Ca2ZnNSb (P21/m) was studied in hybrid DFT (HSE06), where its electron effective mass equals 0.61 electron masses.
Within DFT-LDA, Al2Ag2STe3 (C2, monoclinic) is found to have an electron effective mass of 0.15 electron masses.
Within HSE06+D3(BJ), a two-dimensional crystal of ThSrBr6 (Pmma, orthorhombic) (layer count 1) is found to have an electron effective mass of 1.42 electron masses.
Within WC, AuCsClF2 (C2/m, monoclinic) (remark: doubtful) is found to have an electron effective mass of 6.40 electron masses.
Mg3CaC6 (Pm, monoclinic) was studied in DFT (PBEsol), where its electron effective mass equals 0.57 electron masses.
Within rVV10, MgTeMoO6 (P21212, orthorhombic) is found to have an electron effective mass of 1.68 electron masses.
Pb6MgS7 (C2/m, monoclinic) was studied in LAK, where its electron effective mass equals 0.25 electron masses.
Within DFT (PBEsol), RuTlF6 (R-3m) is found to have an electron effective mass of 1.90 electron masses.